First-principles data

Task: estimate the ωB97M-V/C-PCM//B3LYP-D4 result for the aqueous cleavage of the Si-H bond of Si(OH)3-H by water (helped by H3PO4) (3 further explicit waters, etchant at 1 mol/L, associative path) (remark: this method missed its lab check; the change with temperature is unreliable).
Answer: log10 of the per-bond transition state theory rate in s⁻¹ at 80 °C in 1 M etchant -4.9 and log10 of the per-bond transition state theory rate in s⁻¹ at 160 °C in 1 M etchant -3.5

Task: estimate the LC-ωPBE-D3(BJ)/SMD//B3LYP-D4 result for the aqueous cleavage of the Si-C bond of Si(OH)3-CH3 (a cluster model of a low-k organosilicate) by water (no further explicit waters, etchant at 1 mol/L, direct path with no adduct) (remark: this method missed its lab check; the change with temperature is unreliable).
Answer: lg(k/s⁻¹) per bond from Eyring theory in pure H2O at 80 °C -19.2 and lg(k/s⁻¹) per bond from Eyring theory in pure H2O at 160 °C -14.2

Q: What does ωB97M-V/C-PCM//B3LYP-D4 give for the aqueous cleavage of the Ga-O bond of Ga(OH)2(H2O)-OSn(OH)3 (a cluster model of an oxide of In, Ga, Zn or Sn, such as IGZO or ITO) by water (3 further explicit waters, in pure water, hydrolysis) (remark: this method missed its lab check; the change with temperature is unreliable; the metal has fewer neighbors than in many solids, so may react far more easily than its film; the metal may hold too few waters; ωB97M-V's barriers on metals are below measured ones; forms with a further bridge, which can be much lower, were left out)?
A: The lg(k/s⁻¹) per bond from Eyring theory in pure H2O at 80 °C is 8.0 and the lg(k/s⁻¹) per bond from Eyring theory in pure H2O at 160 °C is 9.0.

Q: What does ωB97M-V/C-PCM//B3LYP-D4 give for Ge-O bond breaking by HF(aq) in GeO modeled as a Ge(OH)-OGeOH cluster (plus 3 explicit H2O, etchant conc. 1 M, proceeding associatively) (remark: this method missed its lab check; the change with temperature is unreliable; rough, as its top isn't a saddle)?
A: The log10 of the per-bond transition state theory rate in s⁻¹ at 80 °C in 1 M etchant is 7.1.